compound  case  theory  remark  result
amorphous SiO2 with 4.1 OH per nm²  MoCl5 adsorbed on a full inhibitor layer of butyl(dimethylamino)dimethylsilane (bound by SiMe2(nBu)(NMe2) + H* → SiC6H15* + C2H7N; 2.1 per nm²), less one molecule per cell,, 1.45 nm² cell, gas at 10 Pa  transition-state theory on HSE06-D3(BJ)//r2SCAN+rVV10  not checked against measurements; one patch of a glass that a learned potential made; the slab has a lower form; with estimated vibrations  base-10 logarithm of the equilibrium fractional coverage of the intact adsorbate at 400 °C, without reactions -7.0
amorphous Si3N4 with 4.3 NH2 and 4.3 NH per nm², carrying the product of Ru(chd)(CO)3 → Ru(chd)(CO)2* + CO  H2 adsorbed, 1.16 nm² cell, gas at 10 Pa  transition-state theory on HSE06-D3(BJ)//r2SCAN+rVV10  not checked against measurements; one patch of a glass that a learned potential made; the slab has a lower form  base-10 logarithm of the equilibrium fractional coverage of the intact adsorbate at 250 °C, without reactions -7.0